Simulation summary

Formula  Symmetry  Case  Theory  Result
ZnWO4  P2/c, No. 13  -  CAM-B3LYP  theoretical widest gap near the Fermi level 7.603 eV; theoretical gap between filled and empty levels 7.603 eV
Cd2Zn5S6Se  R3m  neutral Zn-on-Cd antisite (next to 4 S), 42-atom cell  GGA-PBEsol  theoretical widest gap near the Fermi level 0.683 eV; theoretical gap between filled and empty levels 0.683 eV
In2Al3N5  I-4m2, No. 119  oxygen substitutional on nitrogen (site 3 of 3), 1 out of 25  HSE  theoretical widest gap near the Fermi level 2.231 eV; theoretical gap between filled and empty levels 0.000 eV
HfV2O6  C2/m, No. 12  antimony substitutional on vanadium, 1 out of 6  HSE  theoretical widest gap near the Fermi level 1.522 eV; theoretical gap between filled and empty levels 1.522 eV; net spin moment of the cell 4 μB; largest spin moment on one atom 0.792 μB